The point defect Ga$_{Ge}$ (site 2 of 2) in PbGe$_3$O$_8$ (#71) (1 in every 6 substituted) was studied in DFT (r2SCAN) (remark: doubtful: the moment doesn't fit the electron count, so bands are partly filled on this k-mesh), where its computed widest gap near the Fermi level equals 1.018 eV and its computed gap between filled and empty levels equals 0.000 eV. CaAl$_2$Si$_2$ (#164) was studied in MS2, where its density of states within about 0.4 eV of the Fermi level equals 0.093 states/eV per atom.